Relaxed structures from a DFT study of these cases:
- a Si dangling bond (backed by three C) with added S near the interface of SiO2 on the polar faces of 4H-SiC
- a Si dangling bond (backed by three C) near the interface of SiO2 on the polar faces of 4H-SiC

They can include metastable forms and reference structures, such as a clean host or a free molecule. Learned potentials proposed many of the starting structures, and made any amorphous part.

A periodic cell (C91H7O63SSi120, charge +1), relaxed in r2SCAN:
282
Lattice="11.0972 0 0 -0.4268 11.089 0 -0.8096 0.6209 25.9901" pbc="T T T"
C 4.052 4.637 0.503
C 3.163 7.625 0.631
C 7.953 1.042 0.743
C 4.926 1.635 0.65
C 0.964 5.302 0.732
C 6.151 6.863 0.705
C 8.268 9.028 0.707
C 10.843 0.113 0.766
C 1.878 2.383 0.763
C 10.005 3.051 0.789
C 7.025 3.89 0.784
C 9.176 6.067 0.817
C 0.175 8.29 0.808
C 5.297 9.816 0.787
C 2.311 10.561 0.761
Si 3.619 2.9 1.23
Si 2.746 5.853 1.17
Si 5.729 5.13 1.292
Si 4.87 8.084 1.333
Si 1.888 8.818 1.342
Si 7.026 10.322 1.273
Si 1.451 0.662 1.378
Si 6.588 2.175 1.351
Si 0.597 3.579 1.385
Si 8.73 4.317 1.392
Si -0.233 6.585 1.437
Si 7.846 7.321 1.353
Si 9.974 9.501 1.378
Si 4.027 11.044 1.361
Si 9.626 1.366 1.497
C 2.742 5.842 3.135
C 6.586 2.152 3.244
C 3.611 2.899 3.168
C 5.72 5.111 3.201
C 7.867 7.318 3.242
C 4.871 8.07 3.223
C 1.896 8.804 3.236
C 7.025 10.312 3.201
C 4.027 11.036 3.245
C 1.458 0.669 3.263
C 9.593 1.39 3.337
C 0.608 3.609 3.27
C 8.726 4.356 3.271
C -0.232 6.571 3.296
C 9.989 9.522 3.266
Si 5.301 3.387 3.845
Si 2.329 4.125 3.823
Si 4.441 6.338 3.826
Si 6.584 8.57 3.84
Si 6.162 0.431 3.865
Si 3.175 1.178 3.853
Si 0.2 1.896 3.923
Si 8.29 2.634 3.895
Si 10.435 4.844 3.897
Si 7.429 5.593 3.859
Si 1.486 7.071 3.853
Si 9.572 7.804 3.891
Si 3.599 9.306 3.861
Si 0.61 10.026 3.877
Si 8.717 10.755 3.902
C 2.326 4.123 5.746
C 4.448 6.338 5.741
C 6.583 8.564 5.75
C 6.16 0.422 5.769
C 3.173 1.17 5.761
C 0.19 1.896 5.806
C 8.288 2.635 5.785
C 5.303 3.38 5.755
C 10.43 4.849 5.786
C 7.433 5.594 5.762
C 1.478 7.071 5.758
C 9.573 7.809 5.781
C 3.6 9.301 5.759
C 0.611 10.028 5.777
C 8.714 10.764 5.791
Si 1.472 0.664 6.402
Si 9.57 1.406 6.402
Si 6.578 2.146 6.392
Si 3.6 2.89 6.381
Si 0.621 3.625 6.395
Si 8.717 4.36 6.387
Si 5.725 5.104 6.376
Si 2.752 5.843 6.379
Si -0.234 6.578 6.384
Si 7.858 7.324 6.375
Si 4.874 8.065 6.371
Si 1.9 8.798 6.381
Si 9.998 9.538 6.395
Si 7.005 10.28 6.398
Si 4.024 11.023 6.387
C 1.469 0.664 8.3
C 9.568 1.413 8.294
C 6.578 2.142 8.294
C 3.599 2.882 8.282
C 0.618 3.624 8.291
C 8.72 4.358 8.278
C 5.727 5.101 8.28
C 2.749 5.843 8.28
C -0.238 6.583 8.28
C 7.855 7.326 8.266
C 4.872 8.063 8.273
C 1.9 8.797 8.274
C 9.995 9.548 8.283
C 7.004 10.282 8.296
C 4.02 11.016 8.29
Si 7.865 0.917 8.925
Si 4.87 1.647 8.925
Si 1.899 2.393 8.918
Si 10.007 3.133 8.915
Si 7.013 3.867 8.899
Si 4.017 4.604 8.909
Si 1.049 5.346 8.907
Si 9.135 6.09 8.872
Si 6.147 6.835 8.894
Si 3.173 7.567 8.918
Si 0.19 8.323 8.881
Si 8.286 9.048 8.903
Si 5.297 9.783 8.92
Si 2.318 10.514 8.924
Si -0.676 11.276 8.911
C 7.87 0.92 10.84
C 4.868 1.635 10.84
C 1.901 2.394 10.82
C 10.012 3.138 10.839
C 7.021 3.861 10.806
C 4.012 4.598 10.813
C 1.046 5.348 10.812
C 9.124 6.088 10.758
C 6.139 6.833 10.793
C 3.172 7.566 10.841
C 0.184 8.336 10.757
C 8.283 9.047 10.806
C 5.297 9.781 10.827
C 2.309 10.505 10.834
C -0.683 11.291 10.809
Si -0.258 6.612 11.302
Si 1.46 0.67 11.421
Si 6.575 2.139 11.438
Si 8.729 4.375 11.39
Si 5.724 5.096 11.372
Si 7.846 7.314 11.391
Si 10 9.56 11.391
Si 7.003 10.277 11.443
Si 9.574 1.423 11.473
Si 3.601 2.876 11.47
Si 0.634 3.619 11.458
Si 2.751 5.843 11.46
Si 4.879 8.066 11.472
Si 1.871 8.778 11.461
Si 4.009 10.989 11.476
C -0.275 6.659 13.119
C 5.739 5.073 13.226
C 1.46 0.668 13.279
C 6.569 2.146 13.344
C 8.893 4.418 13.316
C 7.849 7.303 13.299
C 9.995 9.579 13.26
C 7.003 10.287 13.331
C 3.621 2.864 13.395
C 0.672 3.613 13.39
C 2.772 5.84 13.394
C 4.892 8.063 13.413
C 1.844 8.75 13.409
C 4.001 10.961 13.393
C 9.581 1.445 13.476
Si 7.419 5.563 13.793
Si 9.566 7.849 13.816
Si 8.246 2.687 13.9
Si -0.478 4.992 13.862
Si 4.528 6.317 13.942
Si 1.354 6.98 13.932
Si 0.589 10.045 13.929
Si 8.71 10.768 13.949
Si 6.133 0.403 13.966
Si 3.159 1.125 13.959
Si 0.243 1.886 14.024
Si 5.321 3.398 13.972
Si 2.375 4.111 14.034
Si 6.614 8.562 13.99
Si 3.545 9.222 14.066
C 8.181 4.259 14.884
O 9.462 8.003 15.433
O 4.895 6.19 15.538
O 6.052 0.451 15.575
O 2.965 1.006 15.587
O 5.401 3.62 15.598
O 6.936 8.599 15.617
O 0.627 10.234 15.567
O 8.695 10.552 15.579
O 0.453 1.691 15.679
O 2.45 4.169 15.658
H 8.881 4.513 15.68
S 0.271 5.936 15.702
O 3.372 9.034 15.689
Si 8.438 9.044 16.149
Si 1.545 0.555 16.252
Si 5.182 4.932 16.548
O 2.502 6.775 16.867
Si 2.39 5.13 17.009
Si 6.235 0.736 17.149
Si 3.108 8.259 17.111
H 10.445 1.741 17.163
O 7.465 1.775 17.291
O 3.911 4.76 17.517
O 6.348 5.24 17.619
O 8.763 8.966 17.699
O 4.9 1.426 17.756
O 4.552 8.17 17.812
O 6.112 10.383 17.836
O 1.26 11.491 17.843
O 10.008 1.458 17.976
O 2.081 9.063 18.072
O 1.514 4.593 18.268
Si 8.616 2.148 18.374
O 8.793 3.771 18.422
O 8.988 6.479 18.646
Si 5.608 9.059 18.642
Si 8.418 7.972 18.93
O 6.804 8.046 19.032
Si 1.496 10.299 18.955
Si 4.577 2.216 19.145
O 3.023 2.632 19.237
Si 5.94 5.023 19.225
O 5.536 3.468 19.38
Si 8.762 5.06 19.419
Si 1.912 3.736 19.607
H 4.925 5.941 19.723
O 0.077 10.01 19.656
O 8.134 1.497 19.776
O 4.907 9.577 19.983
O 7.298 5.191 20.09
O 0.574 2.996 20.154
O 2.534 10.634 20.17
O 4.961 1.175 20.31
O 9.076 8.561 20.265
O 9.858 4.853 20.578
Si 4.082 10.765 20.681
O 2.444 4.699 20.829
Si 10.092 9.689 20.816
Si 8.67 1.181 21.268
Si -0.472 3.592 21.255
O 9.228 10.978 21.271
O 9.567 2.468 21.701
O 1.051 6.721 21.745
Si 1.667 5.269 22.144
O -0.242 9.039 22.089
O 7.361 0.954 22.217
O 4.542 10.666 22.231
O 0.44 4.22 22.46
Si 0.19 7.644 22.76
Si 5.635 11.536 23.074
O 9.966 6.793 23.203
O 2.547 5.523 23.482
O 5.219 1.576 23.833
O 8.827 4.464 24.105
O 1.136 7.916 24.054
O 4.102 3.704 24.229
O 9.751 2.033 24.317
O 5.083 5.991 24.318
O 3.931 8.181 24.275
O 6.673 8.252 24.286
O 2.383 10.117 24.338
O 8.712 10.371 24.339
O 6.169 10.667 24.315
O -0.005 11.245 24.336
O 2.619 1.585 24.372
Si 9.587 5.88 24.474
Si 3.675 5.184 24.597
Si 4.073 2.207 24.752
Si 5.318 7.515 24.824
Si 2.435 8.561 24.768
Si 7.315 9.673 24.841
Si 1.495 11.322 24.905
Si 9.627 11.629 24.888
Si 8.789 3.125 25.048
O 7.436 2.144 25.335
O -0.098 5.664 25.293
O 8.547 6.769 25.36
H 0.985 3.016 25.657
H 6.247 4.497 25.679
H -0.657 8.863 25.703
H 4.457 10.447 25.684

A periodic cell (C91H7O63SSi120, charge +2, net moment 1 μB), relaxed in r2SCAN:
282
Lattice="11.0972 0 0 -0.4268 11.089 0 -0.8096 0.6209 25.9901" pbc="T T T"
C 4.054 4.633 0.495
C 4.928 1.632 0.637
C 3.17 7.625 0.614
C 10.85 0.109 0.749
C 7.961 1.039 0.718
C 1.883 2.382 0.748
C 0.96 5.289 0.701
C 6.162 6.859 0.689
C 8.279 9.026 0.689
C 2.317 10.561 0.745
C 10.009 3.043 0.77
C 7.027 3.884 0.765
C 9.191 6.052 0.784
C 0.187 8.288 0.79
C 5.303 9.814 0.77
Si 3.622 2.899 1.225
Si 2.756 5.863 1.164
Si 6.586 2.172 1.339
Si 5.732 5.13 1.286
Si 7.847 7.335 1.347
Si 4.876 8.087 1.323
Si 1.899 8.824 1.334
Si 7.028 10.322 1.26
Si 1.456 0.66 1.368
Si 0.594 3.569 1.378
Si 8.731 4.306 1.38
Si -0.225 6.603 1.437
Si 9.98 9.504 1.369
Si 4.029 11.044 1.351
Si 9.63 1.36 1.487
C 2.747 5.841 3.117
C 6.596 2.146 3.226
C 3.619 2.895 3.154
C 5.728 5.107 3.187
C 7.881 7.314 3.225
C 4.879 8.068 3.208
C 1.905 8.804 3.224
C 7.037 10.307 3.182
C 4.035 11.032 3.232
C 1.468 0.667 3.251
C 9.602 1.385 3.323
C 0.616 3.607 3.254
C 8.735 4.354 3.252
C -0.222 6.569 3.28
C 10.002 9.518 3.251
Si 3.183 1.176 3.849
Si 5.307 3.383 3.835
Si 2.339 4.123 3.815
Si 4.447 6.339 3.818
Si 1.499 7.075 3.849
Si 6.59 8.57 3.833
Si 6.169 0.426 3.856
Si 0.209 1.893 3.916
Si 8.297 2.63 3.886
Si 10.442 4.84 3.888
Si 7.436 5.59 3.851
Si 9.58 7.808 3.889
Si 3.606 9.307 3.86
Si 0.619 10.028 3.876
Si 8.725 10.75 3.895
C 6.172 0.413 5.748
C 5.314 3.376 5.736
C 2.343 4.122 5.728
C 7.444 5.593 5.743
C 4.453 6.339 5.722
C 1.492 7.071 5.746
C 6.594 8.56 5.733
C 3.184 1.169 5.752
C 0.202 1.897 5.791
C 8.299 2.632 5.769
C 10.444 4.849 5.769
C 9.586 7.805 5.771
C 3.608 9.3 5.755
C 0.622 10.028 5.771
C 8.726 10.753 5.777
Si 1.483 0.667 6.402
Si 9.582 1.395 6.388
Si 6.588 2.135 6.375
Si 3.613 2.887 6.38
Si 0.642 3.627 6.382
Si 8.73 4.361 6.378
Si 5.731 5.105 6.356
Si 2.763 5.838 6.379
Si -0.215 6.576 6.375
Si 7.868 7.322 6.369
Si 4.886 8.062 6.367
Si 1.908 8.797 6.388
Si 10.013 9.531 6.401
Si 7.018 10.275 6.395
Si 4.038 11.023 6.385
C 5.73 5.109 8.238
C 1.478 0.671 8.293
C 9.579 1.393 8.261
C 6.584 2.127 8.257
C 3.613 2.881 8.28
C 0.646 3.63 8.266
C 8.736 4.363 8.262
C 2.76 5.839 8.282
C -0.21 6.583 8.26
C 7.868 7.329 8.252
C 4.889 8.062 8.261
C 1.906 8.797 8.284
C 10.012 9.535 8.29
C 7.016 10.279 8.286
C 4.036 11.019 8.281
Si 6.995 3.857 8.841
Si 9.17 6.116 8.849
Si 7.876 0.919 8.918
Si 4.886 1.649 8.935
Si 1.911 2.4 8.929
Si 10.042 3.106 8.861
Si 4.04 4.6 8.908
Si 1.055 5.345 8.914
Si 6.163 6.827 8.889
Si 3.192 7.565 8.91
Si 0.197 8.304 8.906
Si 8.296 9.047 8.912
Si 5.309 9.783 8.918
Si 2.334 10.527 8.913
Si -0.663 11.268 8.915
C 10.056 3.098 10.725
C 6.991 3.849 10.692
C 9.175 6.127 10.729
C 7.878 0.926 10.828
C 1.906 2.41 10.838
C 4.049 4.595 10.811
C 6.163 6.825 10.784
C 3.193 7.565 10.817
C 0.194 8.304 10.822
C 8.291 9.047 10.809
C 5.307 9.783 10.822
C 2.327 10.53 10.803
C -0.671 11.275 10.809
C 4.884 1.646 10.861
C 1.058 5.346 10.853
Si 8.734 4.346 11.127
Si 1.467 0.676 11.421
Si 5.776 5.087 11.393
Si 2.797 5.829 11.432
Si -0.23 6.577 11.381
Si 7.862 7.31 11.41
Si 1.91 8.812 11.407
Si 9.997 9.555 11.421
Si 7.013 10.287 11.445
Si 9.583 1.428 11.466
Si 6.603 2.164 11.458
Si 3.607 2.888 11.498
Si 0.603 3.615 11.484
Si 4.9 8.062 11.46
Si 4.025 10.999 11.479
C 8.73 4.33 12.849
C 1.467 0.668 13.277
C 5.817 5.068 13.273
C 2.834 5.82 13.339
C 7.843 7.278 13.3
C 1.883 8.807 13.292
C 9.993 9.574 13.296
C 7.004 10.29 13.326
C 9.576 1.462 13.442
C 6.606 2.175 13.392
C 3.588 2.9 13.444
C 0.568 3.632 13.445
C 4.897 8.056 13.396
C 4.013 10.978 13.401
C -0.352 6.542 13.538
Si 7.622 5.43 13.819
Si 1.578 7.072 13.778
Si 8.329 2.867 13.903
Si 10.159 4.736 13.916
Si 4.593 6.297 13.935
Si 9.479 7.884 13.899
Si 0.596 10.045 13.916
Si 6.156 0.433 13.979
Si 3.157 1.137 13.972
Si 0.219 1.867 14.018
Si 5.337 3.407 13.982
Si 6.609 8.554 13.976
Si 3.568 9.23 14.042
Si 8.697 10.805 13.955
Si 2.281 4.151 14.059
C 8.681 4.379 15.18
S 0.449 6.683 15.412
O 9.288 8.027 15.503
O 6.031 0.442 15.589
O 2.955 1.014 15.6
O 5.475 3.633 15.613
O 4.826 6.177 15.561
O 6.822 8.663 15.62
O 3.296 8.928 15.645
O 0.662 10.209 15.553
O 8.638 10.596 15.591
O 0.428 1.654 15.672
O 2.215 4.312 15.691
Si 1.532 0.543 16.245
Si 8.306 9.113 16.189
H 8.653 4.412 16.265
Si 5.223 4.936 16.551
O 2.389 6.727 16.974
H 10.399 1.753 17.128
Si 2.446 5.088 17.104
Si 3.048 8.234 17.11
Si 6.202 0.741 17.159
O 7.438 1.768 17.317
O 3.944 4.672 17.507
O 6.337 5.275 17.662
O 8.645 9.028 17.739
O 4.872 1.456 17.754
O 4.497 8.139 17.794
O 1.23 11.493 17.84
O 6.033 10.379 17.858
O 9.999 1.511 17.974
O 2.047 9.069 18.064
O 1.512 4.573 18.312
Si 8.592 2.158 18.387
O 8.735 3.782 18.494
Si 5.535 9.04 18.644
O 8.943 6.512 18.681
Si 8.345 8 18.955
Si 1.455 10.304 18.95
O 6.729 8.035 19.059
Si 4.565 2.216 19.159
O 3.005 2.616 19.277
Si 5.914 5.03 19.263
O 5.52 3.471 19.416
Si 8.722 5.091 19.459
O 0.031 9.999 19.634
Si 1.887 3.704 19.655
H 4.869 5.928 19.74
O 8.128 1.474 19.78
O 4.808 9.534 19.981
O 7.26 5.225 20.142
O 0.537 2.993 20.195
O 2.478 10.649 20.177
O 4.951 1.15 20.301
O 9.002 8.601 20.29
O 9.837 4.888 20.604
Si 4.032 10.753 20.677
Si 10.06 9.704 20.812
O 2.43 4.67 20.868
Si 8.655 1.188 21.275
Si -0.514 3.614 21.277
O 9.243 11.011 21.305
O 9.509 2.502 21.718
O 1.054 6.721 21.744
O -0.252 9.044 22.071
O 7.344 0.942 22.219
Si 1.645 5.266 22.162
O 4.509 10.657 22.226
O 0.401 4.239 22.488
Si 0.189 7.658 22.739
Si 5.615 11.518 23.057
O 9.962 6.804 23.187
O 2.522 5.523 23.505
O 5.217 1.56 23.838
O 1.131 7.932 24.04
O 8.824 4.463 24.095
O 4.106 3.702 24.216
O 9.76 2.027 24.305
O 5.083 5.985 24.308
O 3.939 8.181 24.261
O 6.693 8.23 24.279
O 2.4 10.123 24.329
O 8.711 10.367 24.325
O 6.154 10.64 24.297
O -0.001 11.229 24.323
O 2.609 1.593 24.362
Si 9.585 5.876 24.437
Si 3.675 5.179 24.587
Si 4.068 2.205 24.736
Si 2.441 8.564 24.745
Si 5.323 7.51 24.803
Si 7.315 9.668 24.817
Si 1.499 11.321 24.886
Si 9.632 11.62 24.867
Si 8.794 3.116 25.028
O 7.44 2.134 25.32
O -0.106 5.7 25.285
O 8.565 6.769 25.356
H 0.99 3.016 25.642
H 6.249 4.491 25.66
H -0.642 8.858 25.685
H 4.463 10.445 25.667

A periodic cell (C91H7O63SSi120, charge +3), relaxed in r2SCAN:
282
Lattice="11.0972 0 0 -0.4268 11.089 0 -0.8096 0.6209 25.9901" pbc="T T T"
C 4.053 4.633 0.49
C 4.927 1.633 0.633
C 3.17 7.626 0.608
C 10.85 0.109 0.744
C 7.963 1.041 0.707
C 1.882 2.384 0.743
C 0.957 5.288 0.69
C 6.162 6.86 0.684
C 8.278 9.027 0.685
C 2.316 10.562 0.74
C 10.007 3.044 0.764
C 7.025 3.884 0.761
C 9.193 6.052 0.774
C 0.187 8.289 0.785
C 5.301 9.815 0.765
Si 3.62 2.903 1.22
Si 2.754 5.867 1.158
Si 6.58 2.174 1.334
Si 5.728 5.133 1.28
Si 7.843 7.34 1.343
Si 4.873 8.089 1.318
Si 1.899 8.828 1.329
Si 7.024 10.324 1.253
Si 4.026 11.046 1.346
Si 1.454 0.662 1.363
Si 0.59 3.571 1.374
Si 8.728 4.308 1.375
Si -0.227 6.608 1.434
Si 9.977 9.507 1.365
Si 9.63 1.363 1.484
C 2.746 5.841 3.113
C 1.468 0.667 3.247
C 6.597 2.145 3.221
C 3.619 2.895 3.151
C 8.735 4.354 3.248
C 5.728 5.107 3.183
C 7.881 7.313 3.221
C 4.879 8.068 3.204
C 1.905 8.804 3.22
C 10.002 9.519 3.248
C 7.037 10.308 3.177
C 4.035 11.032 3.228
C 9.602 1.386 3.32
C 0.616 3.608 3.25
C -0.221 6.569 3.276
Si 3.182 1.178 3.847
Si 5.305 3.386 3.833
Si 2.338 4.125 3.813
Si 7.434 5.592 3.849
Si 4.446 6.341 3.816
Si 1.499 7.078 3.848
Si 6.588 8.573 3.83
Si 6.167 0.427 3.854
Si 0.209 1.895 3.915
Si 8.296 2.632 3.884
Si 10.441 4.842 3.887
Si 9.579 7.811 3.889
Si 3.604 9.309 3.859
Si 0.619 10.03 3.874
Si 8.724 10.752 3.893
C 6.173 0.413 5.746
C 3.185 1.168 5.749
C 5.314 3.376 5.732
C 2.344 4.122 5.726
C 7.445 5.593 5.741
C 4.453 6.339 5.719
C 1.494 7.071 5.744
C 6.594 8.56 5.73
C 0.203 1.897 5.79
C 8.3 2.632 5.766
C 10.445 4.849 5.766
C 9.588 7.805 5.769
C 3.609 9.3 5.752
C 0.623 10.028 5.769
C 8.727 10.753 5.774
Si 1.485 0.666 6.403
Si 9.584 1.394 6.388
Si 6.59 2.133 6.376
Si 3.615 2.885 6.381
Si 0.643 3.626 6.383
Si 8.732 4.36 6.379
Si 5.734 5.104 6.356
Si 2.764 5.837 6.38
Si -0.213 6.574 6.377
Si 7.87 7.321 6.369
Si 4.888 8.061 6.368
Si 1.909 8.795 6.39
Si 10.016 9.53 6.403
Si 7.02 10.274 6.396
Si 4.04 11.021 6.386
C 5.73 5.109 8.237
C 1.479 0.672 8.291
C 9.579 1.394 8.261
C 6.584 2.127 8.256
C 3.614 2.881 8.279
C 0.647 3.631 8.266
C 8.737 4.364 8.261
C 2.76 5.839 8.281
C -0.209 6.583 8.26
C 7.868 7.329 8.25
C 4.889 8.062 8.26
C 1.906 8.797 8.283
C 10.013 9.535 8.289
C 7.017 10.28 8.285
C 4.036 11.02 8.28
Si 6.998 3.855 8.844
Si 7.878 0.918 8.922
Si 4.888 1.647 8.939
Si 1.913 2.399 8.933
Si 10.045 3.105 8.866
Si 4.042 4.599 8.912
Si 1.057 5.345 8.921
Si 9.173 6.116 8.853
Si 6.166 6.826 8.892
Si 3.194 7.563 8.914
Si 0.199 8.302 8.912
Si 8.298 9.046 8.915
Si 5.311 9.782 8.922
Si 2.335 10.525 8.916
Si -0.661 11.267 8.919
C 10.058 3.097 10.728
C 6.992 3.849 10.692
C 9.177 6.128 10.73
C 7.879 0.927 10.829
C 1.907 2.411 10.838
C 4.051 4.595 10.811
C 6.163 6.825 10.784
C 3.194 7.565 10.817
C 0.194 8.304 10.823
C 8.292 9.047 10.808
C 5.308 9.783 10.821
C 2.328 10.53 10.803
C -0.67 11.276 10.809
C 4.885 1.646 10.861
C 1.059 5.347 10.855
Si 8.732 4.35 11.132
Si 1.468 0.678 11.426
Si 5.775 5.088 11.398
Si 2.797 5.83 11.438
Si -0.231 6.578 11.399
Si 7.862 7.311 11.415
Si 1.909 8.813 11.412
Si 9.997 9.557 11.427
Si 9.583 1.43 11.475
Si 6.603 2.166 11.465
Si 3.607 2.89 11.504
Si 0.604 3.617 11.492
Si 4.9 8.063 11.466
Si 7.012 10.288 11.45
Si 4.024 11 11.485
C 8.735 4.327 12.852
C 1.469 0.668 13.278
C 5.821 5.067 13.275
C 2.837 5.819 13.341
C 7.846 7.276 13.3
C 1.885 8.807 13.293
C 9.995 9.573 13.298
C 7.006 10.289 13.327
C 9.578 1.461 13.444
C 6.608 2.175 13.395
C 3.591 2.9 13.446
C 0.571 3.632 13.446
C 4.9 8.055 13.397
C 4.015 10.977 13.402
C -0.349 6.544 13.53
Si 7.624 5.431 13.825
Si 1.582 7.074 13.784
Si 8.33 2.868 13.911
Si 10.162 4.738 13.922
Si 4.596 6.297 13.941
Si 9.481 7.884 13.903
Si 0.598 10.046 13.921
Si 6.156 0.433 13.986
Si 3.158 1.138 13.977
Si 0.222 1.868 14.025
Si 5.338 3.408 13.99
Si 6.611 8.554 13.982
Si 3.568 9.229 14.048
Si 8.698 10.804 13.962
Si 2.282 4.151 14.065
C 8.681 4.381 15.183
S 0.456 6.688 15.419
O 9.29 8.025 15.505
O 6.027 0.441 15.591
O 2.957 1.013 15.602
O 5.475 3.636 15.617
O 4.83 6.178 15.563
O 6.825 8.66 15.621
O 3.293 8.923 15.645
O 0.662 10.21 15.555
O 8.639 10.593 15.594
O 0.431 1.656 15.674
O 2.211 4.31 15.694
Si 8.308 9.111 16.197
Si 1.533 0.544 16.252
H 8.651 4.415 16.269
Si 5.224 4.938 16.559
O 2.377 6.726 16.966
H 10.409 1.767 17.148
Si 2.442 5.085 17.11
Si 3.043 8.233 17.114
Si 6.203 0.736 17.165
O 7.441 1.763 17.314
O 3.941 4.677 17.509
O 6.338 5.275 17.668
O 8.647 9.026 17.745
O 4.873 1.449 17.76
O 4.491 8.132 17.796
O 1.231 11.494 17.844
O 6.034 10.369 17.854
O 9.999 1.506 17.982
O 2.039 9.068 18.061
O 1.508 4.569 18.315
Si 8.591 2.156 18.388
O 8.736 3.781 18.488
Si 5.533 9.034 18.645
O 8.944 6.509 18.681
Si 8.343 7.996 18.96
Si 1.45 10.302 18.953
O 6.728 8.028 19.057
Si 4.565 2.212 19.163
O 3.006 2.614 19.275
Si 5.916 5.027 19.271
O 5.521 3.467 19.417
Si 8.723 5.088 19.457
O 0.024 10 19.631
Si 1.886 3.698 19.657
H 4.871 5.924 19.749
O 8.121 1.476 19.781
O 4.809 9.533 19.981
O 7.265 5.219 20.146
O 0.538 2.985 20.2
O 2.475 10.642 20.179
O 4.947 1.147 20.309
O 8.998 8.598 20.296
O 9.841 4.885 20.601
Si 4.029 10.749 20.677
Si 10.055 9.705 20.81
O 2.428 4.667 20.87
Si 8.651 1.189 21.272
Si -0.516 3.61 21.276
O 9.238 11.011 21.307
O 9.505 2.502 21.722
O 1.054 6.723 21.742
O -0.252 9.05 22.07
O 7.343 0.941 22.222
Si 1.64 5.265 22.157
O 4.506 10.65 22.228
O 0.396 4.241 22.491
Si 0.189 7.662 22.73
Si 5.612 11.514 23.05
O 9.96 6.809 23.18
O 2.516 5.523 23.505
O 5.216 1.553 23.841
O 1.128 7.935 24.038
O 8.818 4.465 24.093
O 4.112 3.703 24.215
O 9.757 2.027 24.304
O 5.085 5.984 24.306
O 3.94 8.182 24.258
O 6.698 8.226 24.279
O 2.404 10.126 24.328
O 8.712 10.364 24.322
O 6.151 10.638 24.297
O -0.001 11.228 24.319
O 2.604 1.599 24.36
Si 9.583 5.879 24.423
Si 3.674 5.18 24.576
Si 4.067 2.205 24.726
Si 2.44 8.565 24.733
Si 5.323 7.51 24.794
Si 7.315 9.668 24.808
Si 1.499 11.323 24.877
Si 9.632 11.618 24.857
Si 8.792 3.117 25.019
O 7.437 2.133 25.318
O -0.111 5.707 25.282
O 8.569 6.771 25.354
H 0.989 3.017 25.637
H 6.247 4.49 25.655
H -0.642 8.859 25.68
H 4.463 10.446 25.662
